First-principles data

| crystal | symmetry | case | theory | remark | formation energy [eV] |
|---|---|---|---|---|---|
| CaSrSTe | R3m, rhombohedral | neutral Sr-on-Ca antisite defect, 28-atom cell, from the pure elements | PBE | - | -0.06 |
| Ti3ZrSi8 | Amm2, orthorhombic | neutral missing Si atom (next to 4 Si and 4 Ti), 36-atom cell, from the pure elements | PET-OMat-S (machine-learned potential) | - | 1.35 |
| AlGa2PAs2 | Imm2, orthorhombic | neutral P-on-As antisite defect, 30-atom cell, from the pure elements | AM05 | doubtful: it includes the strain energy of another functional's geometry | -0.16 |
| Sr3CaSi8 | R32 | neutral Si interstitial, 24-atom cell, from the pure elements | LDA | doubtful: it includes the strain energy of another functional's geometry | 1.82 |
| NbTi3B4 | Pm, monoclinic | neutral Nb-on-Ti antisite defect (site 2 of 3), under -2.4% of biaxial strain in the (010) plane (on the ordered crystal's own axes), 32-atom cell, from the pure elements | PBEsol | doubtful: it includes the strain energy of another functional's geometry | 0.03 |
| MoSTe | P-3m1, trigonal | neutral Te self-interstitial, 36-atom cell, from the pure elements | PBE+D3(BJ) | doubtful: the cells may differ in a second way, such as a distortion that only some of them made, so their differences needn't come from the stated change | 1.82 |
| NbW2GeSi5 | Cm | neutral Si vacancy (site 5 of 5), 27-atom cell, from the pure elements | r2SCAN | - | 2.92 |
| AlInP2 | P-4m2, tetragonal | neutral missing P atom (next to 4 Al), 32-atom cell, from the pure elements | r2SCAN | - | 4.66 |